DFT results

Crystal, Symmetry, System, Theory, Remark, Result
tetragonal ClNiO3Sr2 (100), P4/nmm, film 3.8 angstroms in thickness, HISS, doubtful, theoretical band gap Eg 1.24 eV
Y2Hf3TiRh6, I4mm, -, r²SCAN, -, formation enthalpy -0.91 eV atom⁻¹
Nb6Mo5Rh, Immm, "(001) surface, 6.8 Å film", HSE06, -, "near-Fermi-level density of states (DOS, window half-width ≈ 0.2 eV) 0.924 states/eV per atom"
orthorhombic MgSTe3Zn3, Amm2, -, r²SCAN, -, formation enthalpy -0.70 eV atom⁻¹